Computed values

Calculations on orthorhombic Zr3N4(100) on an orthorhombic Cu2HgSiSe4(110) substrate with r2SCAN+rVV10 with HSE06 band edges yield a ΔE_v (Zr3N4 relative to Cu2HgSiSe4) of -0.39 eV and a ΔE_c (Zr3N4 relative to Cu2HgSiSe4) of 0.53 eV.